First-principles data

HSE12s predicts that MoOs3 [Pmmn, no. 59] has a computed band gap of 0.0 eV.
r²SCAN predicts that wurtzite indium phosphide has a bulk modulus B of 68 GPa. In the lab, InP (zincblende, F-43m) shows a bulk modulus of 71.1 GPa (300 K, derived from measured elastic constants, ultrasonic wave velocity).
MVS predicts that Fe2CuAl2Ga [I4/mmm, no. 139] (remark: doubtful) has a spin polarization near EF of -64.68 %.
MACE-MPA-0 (machine-learned potential) predicts that Ag5SbS4 [C2/m, no. 12] (under uniaxial strain of +2% in the [100] direction, other dimensions fixed) has a strain energy per atom of 2.063 meV atom⁻¹ and a longitudinal stress in uniaxial tension (+) or compression (−) of 1.568 GPa.
HSE06+D3(BJ) gives SbP3Se6 [P21/m, no. 11] a computed band gap of 0.6 eV.
HSE06+BSE predicts that AgBGeO4 [I-4, no. 82] has a binding energy of the first direct exciton of 0.802 eV, an optical reflectance for 589 nm light of 8.814 % and a real part of the complex refractive index at 589 nm of 1.845.
r²SCAN gives Cu4ScInAl2S4Se4 [C2, no. 5] ((100)-plane biaxial strain: -1%) a computed minimum direct band gap of 1.309 eV.
r²SCAN gives BeCu2SiTeSe3 [P1, no. 1] an effective mass of electrons of 0.29 m0.